Calculated properties

When a C atom (in C4F5; bonded to 2 C and F) of reacted hexafluorobutadiene (split into C4F5 (on O) and F (on Hf)) on amino-functionalized (001) facet of monoclinic-phase HfO2, carrying 3.8 NH2 bridges and 3.8 OH bridges per nm² (adsorbate coverage of 0.95 per nm²) is calculated with PBEsol ΔSCF on r2SCAN+rVV10 geometries (remark: its lab check passed, but had no case like this; the surface is metastable, as it has a lower form; other products may be lower), the binding energy E_b of the carbon 1s level with respect to the vacuum level of the surface without adsorbates (calibrated to one measured line) is 291.76 eV. When a C atom (in C2H5Zn; bonded to 2 H, C and Zn) of reacted ZnEt2 (split into C2H5Zn (on Ge) and C2H5 (on Si)) on uncovered (100) face of Si0.5Ge0.5, reconstructed into asymmetric dimers with primitive (2×2) periodicity (adsorbate coverage of 0.82 per nm²) is calculated with PBEsol ΔSCF on r2SCAN+rVV10 geometries (remark: its lab check passed, but had no case like this; one random arrangement of the alloy; other products may be lower), the binding energy E_b of the carbon 1s level with respect to the vacuum level of the surface without adsorbates (calibrated to one measured line) is 288.87 eV. When a C atom (bonded to H, 2 C and Mo; C-C 1.45 to 1.48 Å, C-Mo 2.27 Å) of intact adsorbed Mo(C6H6)2 on bare W(110) slab (adsorbate coverage of 0.88 per nm²) is calculated with r2SCAN ΔSCF on r2SCAN+rVV10 geometries (remark: its lab check passed, but had no case like this; partly dissociated, with a bond stretched by over 18%), the BE(C 1s) relative to the Fermi edge with single-line experimental calibration is 283.66 eV. When a C atom (bonded to 2 H, N and C) of intact adsorbed (3-aminopropyl)triethoxysilane on hydroxylated monoclinic ZrO2(-111), with 4.5 bridging OH per nm² (coverage 0.75 per nm²) is calculated with PBEsol ΔSCF on r2SCAN+rVV10 geometries (remark: its lab check passed, but had no case like this; a bond of the surface opens), the binding energy E_b of the carbon 1s level with respect to the vacuum level of the surface without adsorbates (calibrated to one measured line) is 290.55 eV. When a C atom (in C6H5CoO; bonded to H, 2 C and Co; one of 5 alike) of the adsorbed product of the step CoCp(CO)2 → Co(C5H5)(CO)* + CO* on bare Ni(111) slab (adsorbate coverage of 1.20 per nm²) is calculated with PBEsol ΔSCF on r2SCAN+rVV10 geometries (remark: its lab check passed, but had no case like this; the product may have lower forms), the BE(C 1s) relative to the Fermi edge with single-line experimental calibration is 284.11 eV. When a C atom (bonded to O, and to Al of the surface) of intact adsorbed CO on AlN(0001) surface with three F atoms per four surface Al atoms (adsorbate coverage of 1.00 per nm²) is calculated with HSE06 ΔSCF on r2SCAN+rVV10 geometries (remark: its lab check passed, but had no case like this; the slab has an unscreened polarization field; the slab's own field lowers the top's lines by roughly 0.55 eV against the substrate's; a bond of the surface opens; less sure, as electrons probably drifted into a level that the hole pulls down), the binding energy E_b of the carbon 1s level with respect to the vacuum level of the surface without adsorbates (calibrated to one measured line) is 295.88 eV. We ran PBEsol ΔSCF on r2SCAN+rVV10 geometries on a C atom (bonded to 3 H and N; one of 8 alike) of intact adsorbed Hf(NMe2)4 on bare 4H-SiC(11-20) (coverage 0.93 per nm²) (remark: its lab check passed, but had no case like this; partly dissociated, with a bond stretched by over 18%) and found that its binding energy E_b of the carbon 1s level with respect to the vacuum level of the surface without adsorbates (calibrated to one measured line) is 291.44 eV and its C 1s core-level shift with respect to the substrate line is 3.34 eV. When a C atom (bonded to 3 F and C; one of 2 alike) of intact adsorbed hexafluoroacetylacetone (enol) on bare Ta(110) slab (adsorbate coverage of 0.81 per nm²) is calculated with RPBE ΔSCF on r2SCAN+rVV10 geometries (remark: its lab check passed, but had no case like this), the BE(C 1s) relative to the Fermi edge with single-line experimental calibration is 291.37 eV. When a C atom (bonded to N and 3 C) of intact adsorbed Ta(NtBu)(NEt2)3 on adsorbate-free Si(100) with buckled Si-Si dimers in a p(2×2) arrangement (adsorbate coverage of 0.42 per nm²) is calculated with HSE06 ΔSCF on r2SCAN+rVV10 geometries (remark: its lab check passed, but had no case like this; at best metastable, as a reacted form is lower), the binding energy E_b of the carbon 1s level with respect to the vacuum level of the surface without adsorbates (calibrated to one measured line) is 291.34 eV. We ran r2SCAN ΔSCF on r2SCAN+rVV10 geometries on a C atom (in C3H8N; bonded to 2 H, N and C) of reacted Zr(NEtMe)4 (split into C9H24N3Zr (on Mo and O) and C3H8N (on Mo)) on Mo(110)-(2×1) with 0.5 ML of O in threefold hollow sites (adsorbate coverage of 0.55 per nm²) (remark: its lab check passed, but had no case like this; other products may be lower) and found that its BE(C 1s) relative to the Fermi edge with single-line experimental calibration is 285.18 eV. We ran PBEsol ΔSCF on r2SCAN+rVV10 geometries on a C atom (in a molecule with no bond to the surface; bonded to 3 H and Si; one of 3 alike) of intact adsorbed SiMe3(NH2) on α-cristobalite SiO2(101) surface with 4.9 single silanol groups per nm² (adsorbate coverage of 0.61 per nm²) (remark: its lab check passed, but had no case like this) and found that its binding energy E_b of the carbon 1s level with respect to the vacuum level of the surface without adsorbates (calibrated to one measured line) is 289.77 eV. When a C atom (in C5HF6O2; bonded to O and 2 C; one of 2 alike) of reacted hexafluoroacetylacetone (enol) (split into C5HF6O2 (on In) and H (on O)) on (111) facet of In2O3 in the bixbyite structure, hydroxylated to 3.4 bridging OH per nm² (adsorbate coverage of 0.56 per nm²) is calculated with PBEsol ΔSCF on r2SCAN+rVV10 geometries (remark: its lab check passed, but had no case like this; other products may be lower; less sure, as electrons probably drifted into a level that the hole pulls down), the binding energy E_b of the carbon 1s level with respect to the vacuum level of the surface without adsorbates (calibrated to one measured line) is 291.65 eV.